Ge7C (P3m1), P substituting for Ge (site 5 of 7), 1 in 28 | r²SCAN | mean density of states in a window of roughly ±0.4 eV centred on E_F 0.136 states/eV per atom
indium tungsten oxide (InWO3) (Pm-3m) | LDA (remark: doubtful) | mean density of states in a window of roughly ±0.4 eV centred on E_F 0.241 states/eV per atom
Cu2NF (P-4m2), O substituting for F, 25% O | r²SCAN | mean density of states in a window of roughly ±0.4 eV centred on E_F 0.351 states/eV per atom
cubic Mo4GaS8 | GGA-PBEsol (remark: doubtful) | mean density of states in a window of roughly ±0.4 eV centred on E_F 0.368 states/eV per atom | degree of spin polarisation around E_F -12.90 %
titanium nitride (TiN) (I4/mmm), neutral vacant Ti site, -4.5% biaxial strain in the (001) plane, 32-atom supercell | GGA-PBE | mean density of states in a window of roughly ±0.4 eV centred on E_F 0.364 states/eV per atom
scandium tantalum boride (ScTaB4) (Pmmm) | GGA-PBE | mean density of states in a window of roughly ±0.4 eV centred on E_F 0.113 states/eV per atom
silver lead oxide (Ag5Pb2O6) (P-31m), Sn substituting for Pb, substituted fraction x = 1/4 | LDA | mean density of states in a window of roughly ±0.4 eV centred on E_F 0.124 states/eV per atom
InSb-IV (Cmcm), neutral vacant In site (site 1 of 2), calculated in a cell of 24 atoms | GGA-PBEsol | mean density of states in a window of roughly ±0.4 eV centred on E_F 0.408 states/eV per atom
tantalum niobium nitride (TaNbN) (P31m), neutral B interstitial, calculated in a cell of 27 atoms | GGA-PBE | mean density of states in a window of roughly ±0.4 eV centred on E_F 0.462 states/eV per atom
Ti2SiGe (Pmmm) | GGA-PBE | mean density of states in a window of roughly ±0.4 eV centred on E_F 0.617 states/eV per atom
hollandite-type KIr4O8 (I4/m) | PW91 (remark: doubtful) | mean density of states in a window of roughly ±0.4 eV centred on E_F 0.529 states/eV per atom
BaFe2Al9 (P6/mmm), Au substituting for Fe, 16.7% Au | LDA | mean density of states in a window of roughly ±0.4 eV centred on E_F 0.438 states/eV per atom
strontium copper germanide (SrCu2Ge2) (I4/mmm) | LDA | mean density of states in a window of roughly ±0.4 eV centred on E_F 0.328 states/eV per atom
HfZr2N3 (P-3m1), Ti substituting for Hf, 1 in 4 | GGA-PBE | mean density of states in a window of roughly ±0.4 eV centred on E_F 0.337 states/eV per atom
Nb2WMoSe8 (Pmm2) | rev-vdW-DF2 | mean density of states in a window of roughly ±0.4 eV centred on E_F 0.565 states/eV per atom
intermetallic Nb6Fe7 (R-3m) | r²SCAN | mean density of states in a window of roughly ±0.4 eV centred on E_F 0.912 states/eV per atom | degree of spin polarisation around E_F 10.99 % | largest on-site spin moment 2.723 Bohr magnetons
tungsten molybdenum nitride (WMo3N4) (P-6m2) | GGA-PBEsol | mean density of states in a window of roughly ±0.4 eV centred on E_F 0.385 states/eV per atom
intermetallic PtAu3Ag (P1) | GGA-PBE | mean density of states in a window of roughly ±0.4 eV centred on E_F 0.342 states/eV per atom
SnGe2Sb2Te6 (Cm), neutral Sb self-interstitial, calculated in a cell of 33 atoms | rVV10 (remark: doubtful) | mean density of states in a window of roughly ±0.4 eV centred on E_F 0.376 states/eV per atom
intermetallic Sc4Al3Cu (Im-3m) | r²SCAN | mean density of states in a window of roughly ±0.4 eV centred on E_F 0.602 states/eV per atom | arithmetic mean of the Voigt and Reuss shear moduli 46.77 GPa | aggregate Young's modulus Y (VRH) 118.3 GPa | ω_max(Γ) of the simulation cell 359.1 cm⁻¹ | ν (Hill average) 0.265
Ga2PSb (R3m) | GGA-PBEsol | mean density of states in a window of roughly ±0.4 eV centred on E_F 0.064 states/eV per atom
Ta3Nb3As2P4 (Cm), Hf substituting for Ta (site 2 of 3), x_Hf = 11.1% | rev-vdW-DF2 | mean density of states in a window of roughly ±0.4 eV centred on E_F 0.280 states/eV per atom
TaNbCo4 (P-3m1) | revPBE | mean density of states in a window of roughly ±0.4 eV centred on E_F 1.460 states/eV per atom | degree of spin polarisation around E_F -9.81 % | largest on-site spin moment 0.862 Bohr magnetons
YB2C2 (P4/mbm), Sc substituting for Y, 1 in 8 | rev-vdW-DF2 | mean density of states in a window of roughly ±0.4 eV centred on E_F 0.175 states/eV per atom
hafnium titanium nitride (HfTi4N5) (R-3m) | TPSS | mean density of states in a window of roughly ±0.4 eV centred on E_F 0.404 states/eV per atom
AgHf2Sb3 (P-4m2), Nb substituting for Hf, 1 in 8 | GGA-PBEsol | mean density of states in a window of roughly ±0.4 eV centred on E_F 0.498 states/eV per atom
intermetallic RuCu2Al6 (P-3m1), Fe substituting for Ru, substituted fraction x = 1/4 | LAK | mean density of states in a window of roughly ±0.4 eV centred on E_F 0.364 states/eV per atom | degree of spin polarisation around E_F -4.94 % | M_tot per cell 2.164 Bohr magnetons | largest on-site spin moment 2.072 Bohr magnetons
lanthanum copper silicide (LaCuSi) (P63/mmc) | GGA-PBEsol | mean density of states in a window of roughly ±0.4 eV centred on E_F 0.618 states/eV per atom
niobium titanium vanadium selenide (Nb2TiVSe8) (C2/m) | GGA-PBE | mean density of states in a window of roughly ±0.4 eV centred on E_F 0.579 states/eV per atom | degree of spin polarisation around E_F 29.58 % | largest on-site spin moment 1.401 Bohr magnetons
titanium molybdenum nitride (TiMo3N4) (P-6m2) | GGA-PBE | mean density of states in a window of roughly ±0.4 eV centred on E_F 0.448 states/eV per atom | arithmetic mean of the Voigt and Reuss shear moduli 210.5 GPa | aggregate Young's modulus Y (VRH) 518.7 GPa | single-crystal elastic constant C11 568.3 GPa | single-crystal elastic constant C12 172.5 GPa | single-crystal elastic constant C13 186.0 GPa
γ-brass Au5Cd8, Ga substituting for Au (13-fold site), substituted fraction x = 1/10 | r²SCAN (remark: doubtful) | mean density of states in a window of roughly ±0.4 eV centred on E_F 0.173 states/eV per atom
A15 Nb3Pb, Al substituting for Pb, substituted fraction x = 1/8 | GGA-PBEsol | mean density of states in a window of roughly ±0.4 eV centred on E_F 1.148 states/eV per atom